Computed values

When monoclinic LuO₆Y₃ (#5) (T/K = 300) is calculated with r2SCAN, the phonon thermal conductivity is 9.9 W m⁻¹ K⁻¹, the isotope-pure lattice thermal conductivity (LTC) is 9.9 W m⁻¹ K⁻¹, the polycrystalline lattice thermal conductivity (100 nm grain size) is 4.6 W m⁻¹ K⁻¹, the lattice thermal diffusivity (D_lat) is 4.3 mm²/s, the volumetric specific heat at constant volume is 2.28 MJ/(m³ K) and the Cv-weighted anharmonic phonon linewidth as % of frequency is 1.3.

We ran r2SCAN on tetragonal NbO₈ScSi₂ (#119) (T/K = 300) and found that its a-axis lattice thermal conductivity is 15 W m⁻¹ K⁻¹, its lattice thermal conductivity along the b axis is 15 W m⁻¹ K⁻¹ and its c-axis phonon thermal conductivity kph is 17 W m⁻¹ K⁻¹.

When orthorhombic InN₄TaZn₂ (#31) (T/K = 300) is calculated with r2SCAN, the phonon thermal conductivity is 32 W m⁻¹ K⁻¹, the isotope-pure lattice thermal conductivity (LTC) is 35 W m⁻¹ K⁻¹, the polycrystalline lattice thermal conductivity (100 nm grain size) is 13 W m⁻¹ K⁻¹, the lattice thermal diffusivity (D_lat) is 14 mm²/s, the volumetric specific heat at constant volume is 2.39 MJ/(m³ K) and the Cv-weighted anharmonic phonon linewidth as % of frequency is 0.56.

We ran r2SCAN+rVV10 on tetragonal FeIn₂Se₄ (#121) (T/K = 600) and found that its a-axis lattice thermal conductivity is 2.4 W m⁻¹ K⁻¹, its lattice thermal conductivity along the b axis is 2.4 W m⁻¹ K⁻¹ and its c-axis phonon thermal conductivity kph is 2.4 W m⁻¹ K⁻¹.

When andalusite (Al₂O₅Si) (T/K = 600) is calculated with r2SCAN, the phonon thermal conductivity is 6.0 W m⁻¹ K⁻¹, the isotope-pure lattice thermal conductivity (LTC) is 6.0 W m⁻¹ K⁻¹, the polycrystalline lattice thermal conductivity (100 nm grain size) is 4.6 W m⁻¹ K⁻¹, the lattice thermal diffusivity (D_lat) is 1.8 mm²/s, the volumetric specific heat at constant volume is 3.33 MJ/(m³ K) and the Cv-weighted anharmonic phonon linewidth as % of frequency is 3.8.

When trigonal CF₂Sc₂ (#164) (T/K = 300) is calculated with r2SCAN+rVV10, the a-axis lattice thermal conductivity is 13 W m⁻¹ K⁻¹, the lattice thermal conductivity along the b axis is 13 W m⁻¹ K⁻¹ and the c-axis phonon thermal conductivity kph is 5.1 W m⁻¹ K⁻¹.

We ran r2SCAN+rVV10 on trigonal BaBi₂Ca₂ (#164) (T/K = 300) and found that its a-axis lattice thermal conductivity is 3.0 W m⁻¹ K⁻¹, its lattice thermal conductivity along the b axis is 3.0 W m⁻¹ K⁻¹ and its c-axis phonon thermal conductivity kph is 3.1 W m⁻¹ K⁻¹.

We ran r2SCAN on monoclinic O₅PRu (#15) (T/K = 600) and found that its phonon thermal conductivity is 5.0 W m⁻¹ K⁻¹, its isotope-pure lattice thermal conductivity (LTC) is 5.0 W m⁻¹ K⁻¹, its polycrystalline lattice thermal conductivity (100 nm grain size) is 4.1 W m⁻¹ K⁻¹, its lattice thermal diffusivity (D_lat) is 1.6 mm²/s, its volumetric specific heat at constant volume is 3.09 MJ/(m³ K) and its Cv-weighted anharmonic phonon linewidth as % of frequency is 3.6.

We ran r2SCAN on tetragonal Ir₅Sb₅Ta₄ (#82) (T/K = 300) and found that its a-axis lattice thermal conductivity is 12 W m⁻¹ K⁻¹, its lattice thermal conductivity along the b axis is 12 W m⁻¹ K⁻¹ and its c-axis phonon thermal conductivity kph is 13 W m⁻¹ K⁻¹.

When rhombohedral Cr₄Se₈Sr (#166) (T/K = 600) is calculated with r2SCAN+rVV10 (remark: metallic, and in good metals electrons carry most of the heat; the lattice part leaves out scattering by electrons, so may be too high), the phonon thermal conductivity is 1.3 W m⁻¹ K⁻¹, the isotope-pure lattice thermal conductivity (LTC) is 1.3 W m⁻¹ K⁻¹, the polycrystalline lattice thermal conductivity (100 nm grain size) is 1.1 W m⁻¹ K⁻¹, the lattice thermal diffusivity (D_lat) is 0.80 mm²/s, the volumetric specific heat at constant volume is 1.65 MJ/(m³ K) and the Cv-weighted anharmonic phonon linewidth as % of frequency is 4.4.

When hexagonal Ni₃Sn (T/K = 600) is calculated with r2SCAN (remark: metallic, and in good metals electrons carry most of the heat; by r2SCAN, their part is 64 W/(m K) at 300 K; the lattice part leaves out scattering by electrons, so may be too high), the a-axis lattice thermal conductivity is 3.0 W m⁻¹ K⁻¹, the lattice thermal conductivity along the b axis is 3.0 W m⁻¹ K⁻¹ and the c-axis phonon thermal conductivity kph is 3.9 W m⁻¹ K⁻¹.

We ran r2SCAN+U on orthorhombic FMn₂O₃ (#38) (T/K = 600) and found that its a-axis lattice thermal conductivity is 18 W m⁻¹ K⁻¹, its lattice thermal conductivity along the b axis is 12 W m⁻¹ K⁻¹ and its c-axis phonon thermal conductivity kph is 2.9 W m⁻¹ K⁻¹.

We ran r2SCAN on hexagonal BeS (#186) (T/K = 300) and found that its phonon thermal conductivity is 110 W m⁻¹ K⁻¹, its isotope-pure lattice thermal conductivity (LTC) is 110 W m⁻¹ K⁻¹, its polycrystalline lattice thermal conductivity (100 nm grain size) is 41 W m⁻¹ K⁻¹, its lattice thermal diffusivity (D_lat) is 51 mm²/s, its volumetric specific heat at constant volume is 2.08 MJ/(m³ K) and its Cv-weighted anharmonic phonon linewidth as % of frequency is 0.32.

When triclinic AgCrO₈P₂ (#2) (T/K = 300) is calculated with r2SCAN+U, the a-axis lattice thermal conductivity is 5.1 W m⁻¹ K⁻¹, the lattice thermal conductivity along the b axis is 7.4 W m⁻¹ K⁻¹ and the c-axis phonon thermal conductivity kph is 4.9 W m⁻¹ K⁻¹.

When tetragonal Cs₂F₄V (#139) (T/K = 300) is calculated with r2SCAN+U, the phonon thermal conductivity is 2.3 W m⁻¹ K⁻¹, the isotope-pure lattice thermal conductivity (LTC) is 2.3 W m⁻¹ K⁻¹, the polycrystalline lattice thermal conductivity (100 nm grain size) is 1.7 W m⁻¹ K⁻¹, the lattice thermal diffusivity (D_lat) is 1.2 mm²/s, the volumetric specific heat at constant volume is 1.97 MJ/(m³ K) and the Cv-weighted anharmonic phonon linewidth as % of frequency is 4.5.

We ran r2SCAN+U on BiCrWO6 (P42nm) (at 300 K) and found that its a-axis lattice thermal conductivity is 4.1 W m⁻¹ K⁻¹, its lattice thermal conductivity along the b axis is 4.1 W m⁻¹ K⁻¹ and its c-axis phonon thermal conductivity kph is 3.1 W m⁻¹ K⁻¹.

We ran r2SCAN on GdScO3 (Pnma) (at 600 K) and found that its a-axis lattice thermal conductivity is 2.1 W m⁻¹ K⁻¹, its lattice thermal conductivity along the b axis is 2.0 W m⁻¹ K⁻¹ and its c-axis phonon thermal conductivity kph is 2.3 W m⁻¹ K⁻¹.

We ran r2SCAN+rVV10 on orthorhombic AuI₂K₅O₂ (#55) (T/K = 300) and found that its phonon thermal conductivity is 1.1 W m⁻¹ K⁻¹, its isotope-pure lattice thermal conductivity (LTC) is 1.1 W m⁻¹ K⁻¹, its polycrystalline lattice thermal conductivity (100 nm grain size) is 0.88 W m⁻¹ K⁻¹, its lattice thermal diffusivity (D_lat) is 0.73 mm²/s, its volumetric specific heat at constant volume is 1.44 MJ/(m³ K) and its Cv-weighted anharmonic phonon linewidth as % of frequency is 3.9.

When monoclinic AsBe₂P₃Si₂ (#5) (T/K = 300) is calculated with r2SCAN, the phonon thermal conductivity is 82 W m⁻¹ K⁻¹, the isotope-pure lattice thermal conductivity (LTC) is 83 W m⁻¹ K⁻¹, the polycrystalline lattice thermal conductivity (100 nm grain size) is 21 W m⁻¹ K⁻¹, the lattice thermal diffusivity (D_lat) is 45 mm²/s, the volumetric specific heat at constant volume is 1.84 MJ/(m³ K) and the Cv-weighted anharmonic phonon linewidth as % of frequency is 0.24.

When Nd2O2Se (P-3m1) (at 300 K) is calculated with r2SCAN, the a-axis lattice thermal conductivity is 15 W m⁻¹ K⁻¹, the lattice thermal conductivity along the b axis is 15 W m⁻¹ K⁻¹ and the c-axis phonon thermal conductivity kph is 9.9 W m⁻¹ K⁻¹.

When monoclinic GeHfO₅Sr (#15) (T/K = 300) is calculated with r2SCAN, the phonon thermal conductivity is 2.4 W m⁻¹ K⁻¹, the isotope-pure lattice thermal conductivity (LTC) is 2.4 W m⁻¹ K⁻¹, the polycrystalline lattice thermal conductivity (100 nm grain size) is 2.1 W m⁻¹ K⁻¹, the lattice thermal diffusivity (D_lat) is 1.1 mm²/s, the volumetric specific heat at constant volume is 2.28 MJ/(m³ K) and the Cv-weighted anharmonic phonon linewidth as % of frequency is 3.4.

When trigonal CaHfO₆W (#163) (T/K = 600) is calculated with r2SCAN, the phonon thermal conductivity is 2.3 W m⁻¹ K⁻¹, the isotope-pure lattice thermal conductivity (LTC) is 2.3 W m⁻¹ K⁻¹, the polycrystalline lattice thermal conductivity (100 nm grain size) is 2.0 W m⁻¹ K⁻¹, the lattice thermal diffusivity (D_lat) is 0.82 mm²/s, the volumetric specific heat at constant volume is 2.86 MJ/(m³ K) and the Cv-weighted anharmonic phonon linewidth as % of frequency is 6.2.

We ran r2SCAN on YSc5N6 (C2/m) (at 600 K) and found that its a-axis lattice thermal conductivity is 6.9 W m⁻¹ K⁻¹, its lattice thermal conductivity along the b axis is 6.8 W m⁻¹ K⁻¹ and its c-axis phonon thermal conductivity kph is 7.2 W m⁻¹ K⁻¹.

When chalcopyrite CdGeP₂ (#122) (T/K = 600) is calculated with r2SCAN, the phonon thermal conductivity is 6.1 W m⁻¹ K⁻¹, the isotope-pure lattice thermal conductivity (LTC) is 6.2 W m⁻¹ K⁻¹, the polycrystalline lattice thermal conductivity (100 nm grain size) is 2.8 W m⁻¹ K⁻¹, the lattice thermal diffusivity (D_lat) is 3.4 mm²/s, the volumetric specific heat at constant volume is 1.79 MJ/(m³ K) and the Cv-weighted anharmonic phonon linewidth as % of frequency is 1.6.